Computed values

- amorphous In-Zn oxide (In:Zn = 1:2), O atom (neighbours Zn at 1.92 Å (which has 4 O), Zn at 1.94 Å (4 O), In at 2.09 Å (5 O), Zn at 2.10 Å (5 O)), defect-free, quenched sample 4, 1 eV broadening, energy scale calibrated to ZnO's measured peak: r2SCAN with a full core hole (remark: not checked against measurements; a learned potential made the glass) X-ray absorption cross-section σ at O K-edge peak 1 of 2 1.14 Mb, σ_abs at O K-edge peak 2 of 2 0.67 Mb
- amorphous In-Ga-O with In:Ga = 1:1, O atom (neighbours Ga at 1.84 Å (which has 4 O), Ga at 1.86 Å (4 O), In at 2.16 Å (5 O); 3.61 Å from the defect) at an O vacancy (charge +2; the missing O was bonded to 1 In and 2 Ga; nearest metals Ga at 1.8 Å, In at 1.9 Å, Ga at 2.9 Å, Ga at 3.2 Å and In at 3.7 Å), 1 eV broadening, energy scale calibrated to ZnO's measured peak: r2SCAN with a full core hole (remark: not checked against measurements; a learned potential made the glass) X-ray absorption cross-section σ at O K-edge peak 1 of 3 1.23 Mb, σ_abs at O K-edge peak 2 of 3 0.72 Mb, σ_peak (O K-edge XAS, peak 3 of 3) 0.67 Mb
- amorphous InGaZnO_x (In/Ga/Zn molar ratio 1/3/6), O atom (neighbours Ga at 1.94 Å (which has 5 O), Zn at 2.04 Å (4 O), Zn at 2.19 Å (4 O), Zn at 2.22 Å (5 O)), defect-free, quenched sample 5, 1 eV broadening, energy scale calibrated to ZnO's measured peak: LAK with a full core hole on r2SCAN geometries (remark: not checked against measurements; a learned potential made the glass) X-ray absorption cross-section σ at O K-edge peak 1 of 3 1.21 Mb, σ_abs at O K-edge peak 2 of 3 0.76 Mb, σ_peak (O K-edge XAS, peak 3 of 3) 0.47 Mb
- amorphous InGaZnO_x (In/Ga/Zn molar ratio 1/1/2), O atom (neighbours Ga at 1.82 Å (which has 4 O), Zn at 1.95 Å (4 O), In at 2.11 Å (5 O)), defect-free, quenched sample 5, 1 eV broadening, energy scale calibrated to ZnO's measured peak: r2SCAN with half a core hole (remark: not checked against measurements; a learned potential made the glass) X-ray absorption cross-section σ at O K-edge peak 1 of 2 1.06 Mb, σ_abs at O K-edge peak 2 of 2 0.45 Mb
- amorphous In-Zn-O with In:Zn = 1:5, O atom (neighbours Zn at 1.89 Å (which has 4 O), Zn at 1.95 Å (4 O), Zn at 1.97 Å (4 O), Zn at 2.07 Å (4 O); 3.86 Å from the defect) at an O vacancy (charge 0; the missing O was bonded to 2 In and 2 Zn; nearest metals In at 1.5 Å, Zn at 2.0 Å, In at 2.5 Å, Zn at 2.5 Å and Zn at 3.3 Å), 1 eV broadening, energy scale calibrated to ZnO's measured peak: r2SCAN with half a core hole (remark: not checked against measurements; a learned potential made the glass; includes a lasting rearrangement of the glass) X-ray absorption cross-section σ at O K-edge peak 1 of 3 1.10 Mb, σ_abs at O K-edge peak 2 of 3 0.66 Mb, σ_peak (O K-edge XAS, peak 3 of 3) 0.41 Mb
- InGaZnO₄ in a low-density amorphous state at 5.24 g/cm³, O atom (neighbours Ga at 1.89 Å (which has 5 O), In at 2.16 Å (5 O), In at 2.26 Å (5 O), In at 2.26 Å (6 O)), defect-free, quenched sample 6, 1 eV broadening, energy scale calibrated to ZnO's measured peak: r2SCAN with a full core hole (remark: not checked against measurements; a learned potential made the glass) X-ray absorption cross-section σ at O K-edge peak 1 of 2 1.04 Mb, σ_abs at O K-edge peak 2 of 2 1.00 Mb
- amorphous InGaZnO_x (In/Ga/Zn molar ratio 2/3/1), O atom (neighbours Ga at 1.96 Å (which has 4 O), Ga at 2.02 Å (5 O), In at 2.19 Å (6 O), In at 2.35 Å (6 O)), defect-free, quenched sample 3, 1 eV broadening, energy scale calibrated to ZnO's measured peak: r2SCAN with half a core hole (remark: not checked against measurements; a learned potential made the glass) X-ray absorption cross-section σ at O K-edge peak 1 of 2 1.22 Mb, σ_abs at O K-edge peak 2 of 2 1.00 Mb
- amorphous InGaZnO_x (In/Ga/Zn molar ratio 1/1/4), O atom (neighbours Zn at 1.84 Å (which has 3 O), Zn at 1.96 Å (5 O), In at 2.13 Å (5 O)), defect-free, quenched sample 5, 1 eV broadening, energy scale calibrated to ZnO's measured peak: r2SCAN with half a core hole (remark: not checked against measurements; a learned potential made the glass) X-ray absorption cross-section σ at O K-edge peak 1 of 3 1.17 Mb, σ_abs at O K-edge peak 2 of 3 0.88 Mb, σ_peak (O K-edge XAS, peak 3 of 3) 0.45 Mb
- amorphous In-Zn-O with In:Zn = 5:1, O atom (neighbours In at 2.12 Å (which has 5 O), In at 2.18 Å (5 O), In at 2.18 Å (6 O), In at 2.24 Å (6 O)), defect-free, quenched sample 5, 1 eV broadening, energy scale calibrated to ZnO's measured peak: LAK with a full core hole on r2SCAN geometries (remark: not checked against measurements; a learned potential made the glass) X-ray absorption cross-section σ at O K-edge peak 1 of 2 1.07 Mb, σ_abs at O K-edge peak 2 of 2 0.75 Mb
- amorphous In-Ga-O with In:Ga = 1:2, O atom (neighbours Ga at 1.85 Å (which has 5 O), Ga at 1.89 Å (5 O), In at 2.28 Å (5 O)), defect-free, quenched sample 3, 1 eV broadening, energy scale calibrated to ZnO's measured peak: LAK with a full core hole on r2SCAN geometries (remark: not checked against measurements; a learned potential made the glass) X-ray absorption cross-section σ at O K-edge peak 1 of 4 0.98 Mb, σ_abs at O K-edge peak 2 of 4 1.40 Mb, σ_peak (O K-edge XAS, peak 3 of 4) 0.71 Mb, σ_peak (O K-edge, peak 4 of 4) 0.47 Mb
- amorphous Ga-Zn-O with Ga:Zn = 1:5, O atom (neighbours Ga at 1.84 Å (which has 4 O), Zn at 1.90 Å (4 O), Zn at 1.98 Å (4 O)), defect-free, quenched sample 2, 1 eV broadening, energy scale calibrated to ZnO's measured peak: LAK with a full core hole on r2SCAN geometries (remark: not checked against measurements; a learned potential made the glass) X-ray absorption cross-section σ at O K-edge peak 1 of 3 0.82 Mb, σ_abs at O K-edge peak 2 of 3 1.04 Mb, σ_peak (O K-edge XAS, peak 3 of 3) 0.62 Mb
- amorphous InGaZnO_x (In/Ga/Zn molar ratio 3/2/1), O atom (neighbours Ga at 1.87 Å (which has 5 O), In at 2.11 Å (6 O), In at 2.12 Å (6 O)), defect-free, quenched sample 7, 1 eV broadening, energy scale calibrated to ZnO's measured peak: r2SCAN with half a core hole (remark: not checked against measurements; a learned potential made the glass) X-ray absorption cross-section σ at O K-edge peak 1 of 2 1.20 Mb, σ_abs at O K-edge peak 2 of 2 1.28 Mb